tetragonal ZnMn₄Se₂Te₃ [I4̄m2] was studied in MACE-MPA-0 (machine-learned potential), where its modulus of rigidity (Hill average) equals 15.65 GPa, its Young's modulus (Voigt–Reuss–Hill average) equals 41.77 GPa, its single-crystal elastic constant C11 equals 67.73 GPa, its single-crystal elastic constant C12 equals 24.74 GPa, its single-crystal elastic constant C13 equals 33.98 GPa and its single-crystal elastic constant C33 equals 57.16 GPa. orthorhombic VRuCoNi [Pmmm] (lattice parameters set to VRuCoPt values) was studied in PET-OMat-S (machine-learned potential), where its modulus of rigidity (Hill average) equals 94.84 GPa, its Young's modulus (Voigt–Reuss–Hill average) equals 239.5 GPa, its νH equals 0.263, its longitudinal wave speed cL in a polycrystal equals 5.883 km/s, its shear sound speed (polycrystalline) equals 3.338 km/s and its Debye temperature ΘD from the average sound velocity equals 468.1 K. Within PET-OMAD-S (machine-learned potential), Hf4CN3 [C2/c] is found to have a modulus of rigidity (Hill average) of 164.7 GPa, a Young's modulus (Voigt–Reuss–Hill average) of 407.0 GPa, a νH of 0.235, a longitudinal wave speed cL in a polycrystal of 5.879 km/s, a shear sound speed (polycrystalline) of 3.460 km/s and a Debye temperature ΘD from the average sound velocity of 504.6 K. Within r2SCAN+D3(BJ), rhombohedral Na₂PdCl₆ [R3̄] is found to have a modulus of rigidity (Hill average) of 10.65 GPa, a Young's modulus (Voigt–Reuss–Hill average) of 27.31 GPa, a single-crystal elastic constant C11 of 42.46 GPa, a single-crystal elastic constant C12 of 17.10 GPa and a single-crystal elastic constant C13 of 12.76 GPa.